According to r2SCAN+rVV10, Pnma CaZrO3(100) on Pm-3m FeCo(110) (remark: an idealized interface; this method failed its lab check) has a frozen-ion inverse interfacial capacitance of -2.2 m²/F and an EOT increase with ions held fixed of -0.8 Å.